orthorhombic FeCo2B (Pnma, No. 62), (110) slab / r²SCAN / r²SCAN ΔE_ads(O) -1.123 eV
Ta3GeC2 (P63/mmc), (10-10) surface, slab: large / r²SCAN / r²SCAN ΔE_ads(O) -1.38 eV
hexagonal Mn5Ge3 (P6_3/mcm, No. 193), (10-12) slab / r²SCAN / r²SCAN ΔE_ads(O) -0.586 eV
tetragonal Ru3Ir5 (I-4m2, No. 119), (114) slab / r²SCAN / r²SCAN ΔE_ads(O) -0.03 eV / CO adsorption energy using the regularized-restored SCAN (r²SCAN) functional -2.16 eV / ΔE(O*) − ΔE(CO*) computed with r2SCAN 2.133 eV
rhombohedral Y2Mn2Co15 (R-3m, No. 166), (10-11) slab / r²SCAN / r²SCAN ΔE_ads(O) -1.634 eV
Th2S3 (Pnma), (101) surface / r²SCAN / r²SCAN ΔE_ads(O) -3.25 eV / OH adsorption energy using the regularized-restored SCAN (r²SCAN) functional -2.76 eV / ΔE(O*) − ΔE(OH*) computed with r2SCAN -0.48 eV
monoclinic Ca5Rh2 (C2/c, No. 15), (100) slab / r²SCAN / r²SCAN ΔE_ads(O) -2.31 eV
orthorhombic W7Mo5 (Cmmm, No. 65) / r²SCAN / r²SCAN ΔE_ads(O) -1.88 eV / r²SCAN ΔE_ads(C) 0.98 eV / E_ads(C) − E_ads(O) (r2SCAN) 2.86 eV
Fe2MnAl (I4/mmm), (112) surface / r²SCAN / r²SCAN ΔE_ads(O) -1.172 eV
Rh4Zn3Sb (I4/mmm) / r²SCAN / r²SCAN ΔE_ads(O) 0.70 eV / CO adsorption energy using the regularized-restored SCAN (r²SCAN) functional -2.11 eV / ΔE(O*) − ΔE(CO*) computed with r2SCAN 2.812 eV
hexagonal GaTi3N2 (P6_3/mmc, No. 194), (10-10) slab / r²SCAN / r²SCAN ΔE_ads(O) -2.167 eV
monoclinic Co3Ir5 (C2/c, No. 15), (20-1) slab / r²SCAN / r²SCAN ΔE_ads(O) -0.052 eV
half-Heusler TiCoSb (F-43m, No. 216), (110) slab, slab: large / r²SCAN / r²SCAN ΔE_ads(O) -1.81 eV
orthorhombic ZrMnGe (Pnma, No. 62), (210) slab, slab: large / r²SCAN / r²SCAN ΔE_ads(O) -2.22 eV / OH adsorption energy using the regularized-restored SCAN (r²SCAN) functional -1.91 eV / ΔE(O*) − ΔE(OH*) computed with r2SCAN -0.30 eV
TcAl4 (Cm), (11-1) surface / r²SCAN / r²SCAN ΔE_ads(O) -2.192 eV
RhPt2Bi4 (C2/m), (20-1) surface / r²SCAN / r²SCAN ΔE_ads(O) 1.782 eV / OOH adsorption energy using the regularized-restored SCAN (r²SCAN) functional 3.88 eV / ΔE(O*) − ΔE(OOH*) computed with r2SCAN -2.10 eV